DFT results

We ran a search for other structures (r²SCAN, from learned potentials' guesses) on TlLuO₂ (space group R3̄m, rhombohedral) and found that its height above the crystal of the lowest other structure that a search finds is -55 meV per atom. When CoBO₃ (space group R3̄c, rhombohedral) is calculated with a search for other structures (r²SCAN, from learned potentials' guesses), the height above the crystal of the lowest other structure that a search finds is 86 meV per atom. When MgCuSn (space group F-43m) is calculated with a search for other structures (r²SCAN+rVV10, from learned potentials' guesses), the height above the crystal of the lowest other structure that a search finds is 53 meV per atom. When LaV₂B₆ (space group Immm, orthorhombic) is calculated with a search for other structures (r²SCAN, from learned potentials' guesses), the height above the crystal of the lowest other structure that a search finds is 56 meV per atom.